First-principles data

We ran transition-state theory on optB88-vdW//r2SCAN+rVV10 (no better than guessing on published processes) on the initial uptake of bis(cyclopentadienyl)ruthenium after the inhibitor butylphosphonic acid (100 Pa; a layer with a one-molecule gap in each cell wherever it stays) on bare Ru(0001) vs. a-SiO$_{2}$ (4.1 OH/nm²) (precursor pressure of 10 Pa) (remark: r2SCAN+rVV10 missed its lab check on sticking probabilities; first steps on ideal surfaces, not a film's selectivity; one patch of a glass that a learned potential made; the limits are for a further step that takes 1 s or no time; the slab has a lower form; this approach missed its lab check on selectivity; uptake on Ru(0001) is rough) and found that its lower limit of log10 of the uptake rate on Ru(0001) over that on SiO2 (150 °C) is -19.1 and its upper limit of log10 of the uptake rate on Ru(0001) over that on SiO2 (150 °C) is -4.8.